Simulation summary

crystal; system; theory; a_iso(¹⁴N) [MHz]; axial part b of the ¹⁴N hyperfine interaction (A∥ = a_iso + 2b) [MHz]; CQ(¹⁴N) [MHz]; EFG asymmetry parameter η; integrated spin magnetization in the atom's Voronoi volume [electrons]; spin-up minus spin-down s occupation in the atom's PAW sphere [electrons]
2H-aluminium nitride; Be_Al-Li_Al complex, charge -1, spin 1, about C1 symmetry, nucleus: N with 3 Al at 1.89 to 1.90 Å and 1 Li at 2.30 Å, 3.44 Å from the atom with the most spin; HSE06 hybrid DFT; 10.6; 17.0; 5.36; 0.02; 0.731; 0.017